compound; symmetry; method; remark; formation energy [eV/atom]
Sn5 Te7; #164; mBEEF; doubtful: it includes the strain energy of another functional's geometry; -0.18
B2 Ni3 Pd1; #42; HSE06 hybrid DFT; doubtful: it includes the strain energy of another functional's geometry; -0.15